Task: estimate the DFT (r2SCAN) result for hole self-trapping in Ba<sub>2</sub>Si<sub>3</sub>O<sub>8</sub> in P2<sub>1</sub>.
Answer: E<sub>ST</sub> 1.18 eV, energy level above the valence band maximum 2.67 eV and lattice distortion energy 1.49 eV